1. Nb2BAs [P6_3/mmc, #194]: phonons alone in PBEsol, at 300 K electron MFP at 300 K 9.2 nm
2. rhombohedral germanium selenide [R3m, #160]: DFT (r2SCAN) electron DOS mass 0.87 m_0, smallest principal value of the conduction-band effective mass tensor 0.15 m_0, electron effective mass in the heaviest direction 0.28 m_0, energy of the next band above the CBM at the same k-point, relative to the CBM 0.57 eV, hole DOS mass 0.27 m_0, mh* along the lightest direction 0.08 m_0
3. Ba2TiSnO6 [Fm-3m, #225], temperature: 600, bands: hse06, doping: 21: Boltzmann transport at a constant relaxation time (r2SCAN's bands fitted to HSE06's, with spin-orbit coupling) Seebeck coefficient at 600 K and a hole concentration of 10²¹ cm⁻³ in the constant relaxation time approximation 217 μV K⁻¹, inertial (conductivity) effective mass at 10²¹ holes/cm³ and 600 K 2.05 m_0, hole complexity factor at 600 K and p = 10²¹ cm⁻³ 4.4, maximum p-type power factor at 600 K (τ = 10 fs) 64.4 μW/(cm K²), doping-optimized p-type power factor along the most favorable axis at 600 K for a 10 fs scattering time 64.4 μW/(cm K²), p-type power factor anisotropy at 600 K (best-axis peak over worst-axis value at the same doping) 1.0
4. L12 LiAu3: DFT (PBEsol) bulk resistivity at room temperature 7.8 μΩ cm
5. Sr2Pd2Ag [Immm, #71]: DFT (PBEsol) ωln 9.6 meV, λ⟨ω²⟩ 18 meV²
6. CaMgGa3 [I-4m2]: DFT (r2SCAN) net magnetization 0.00 Bohr magnetons per atom
7. LiAlSi2O6 [P21]: DFT (r2SCAN) D_calc 2.38 g cm⁻³, decomposition energy ΔEd (compound minus competing phases) 20 meV per atom, cohesive energy per atom 6.17 eV per atom; vs measured: LiAlSi2O6 (alpha spodumene, C2/c): density 3.1 g/cm³
8. ScHfCuZn [F-43m, #216]: DFT (PBEsol) maximum local magnetic moment 0.17 Bohr magnetons, μ0M 0.11 T, magnitude of the spin polarisation of the Fermi-level density of states 39 %, lowest energy among non-FM spin configurations, referenced to FM 6 meV per magnetic atom
9. Nd2Ti3O9 [C2/m, #12]: DFT (r2SCAN) decomposition energy ΔEd (compound minus competing phases) 26 meV per atom
10. ScRuB4 [Cmmm]: DFT (r2SCAN) enthalpy of formation -0.68 eV per atom
11. silver iodide-IV: r2SCAN+D4 D_calc 6.13 g cm⁻³, decomposition energy ΔEd (compound minus competing phases) -84 meV per atom; vs measured: AgI (iodargyrite, P63mc): density 5.69 g/cm³ (measured specific gravity)
12. Na5LiAl2F12 [R3, #146]: DFT (r2SCAN) D_calc 2.99 g cm⁻³, decomposition energy ΔEd (compound minus competing phases) 17 meV per atom, cohesive energy per atom 4.64 eV per atom
13. B2 ScCd [Pm-3m]: DFT (r2SCAN) charge-current spin polarization Pj (majority spin positive) 0.0 %, smallest unscreened plasma frequency for any polarisation direction 4.41 eV, ħω_p (largest principal component) 4.41 eV, product of bulk resistivity and electron mean free path 11.8 10⁻¹⁶ Ω m², ρ0λ along the optimal transport axis 11.8 10⁻¹⁶ Ω m², highest ρλ among the transport axes 11.8 10⁻¹⁶ Ω m²
14. Mn3GeTe4 [R-3m, #166]: r2SCAN+rVV10, averaged at 300 K average effective mass of holes 0.40 m_0
15. K4CdBi2 [R-3m, #166], temperature: 300: Boltzmann equation in PET-MAD, on a structure that the potential relaxed and DFT didn't wave-like tunneling fraction of κL at 300 K from the Boltzmann transport equation with a machine learning potential 9 %, Γ_4ph/Γ_total of heat-carrying modes (300 K, BTE, ML potential) 13 %, Λ50 at 300 K (phonon BTE, MLIP) 14.9 nm
16. Rb2TlInF6 [I4/m, #87]: r2SCAN+rVV10 enthalpy of formation -2.77 eV per atom
17. CdTeO3 (cadmium tellurite) [Pnma, #62]: DFT (r2SCAN) atomic volume 14.3 Å³/atom
18. Zr2Sb [I4/mmm, #139]: phonons alone in PBEsol, at 300 K electron MFP at 300 K 3.8 nm
19. Y3Au3Sb4 [I-43d, #220]: a learned potential, quasi-harmonic to first order, on a structure that the potential relaxed and DFT didn't αc (300 K, MLIP) 11.3 10⁻⁶/K
20. Cu2MgGeSe4 [Pc, #7]: r2SCAN+rVV10 enthalpy of formation -0.56 eV per atom
21. KLuZnPo3 [Cmcm]: r2SCAN+rVV10, averaged at 300 K average effective mass of holes 0.31 m_0
22. rock-salt YSe [Fm-3m]: DFT (r2SCAN) r2SCAN resistivity of a square wire of width 8 nm at 300 K 47.5 μΩ cm, phonon-limited resistivity–density product at 300 K 225.6 μΩ cm g/cm³
23. LiSbS2 [R-3m, #166]: DFT (r2SCAN) (remark: without LO-TO splitting) top zone-centre optical mode 286 1/cm
24. KYO(CO3) [P-6m2, #187]: DFT (r2SCAN) net magnetization 0.00 Bohr magnetons per atom
25. CaTeBrF [P222_1, #17]: r2SCAN+rVV10 D_calc 3.97 g cm⁻³, decomposition energy ΔEd (compound minus competing phases) 78 meV per atom, cohesive energy per atom 4.20 eV per atom
26. InTaS2 [P6_3/mmc, #194]: r2SCAN+rVV10, for the best-conducting or the mean polarisation (remark: above a zero of ε1 at 1.52 eV that is too damped to count) lowest plasmon energy (best-conducting or mean polarization) 20.11 eV
27. PtAl5 [I4/mcm, #140]: DFT (PBEsol) bulk resistivity at room temperature 15.1 μΩ cm
28. YBeBr [P-3m1, #164]: DFT (PBE) D_calc 3.85 g cm⁻³, decomposition energy ΔEd (compound minus competing phases) 21 meV per atom, cohesive energy per atom 4.00 eV per atom, electronic density of states at the Fermi level N(EF) 0.74 per eV per atom
29. LaPaO4 [I4_1/amd, #141]: DFT (r2SCAN) atomic volume 14.0 Å³/atom
30. NaN3 (sodium azide) [P-6m2, #187]: DFT (r2SCAN) net magnetization 0.00 Bohr magnetons per atom
31. KInO2 [R-3m, #166]: optB86b-vdW D_calc 5.29 g cm⁻³, decomposition energy ΔEd (compound minus competing phases) -124 meV per atom
32. Zr2Al3 [Fdd2]: r2SCAN with the coupling to phonons linear specific heat coefficient at the r2SCAN level 7.62 mJ/(mol K²)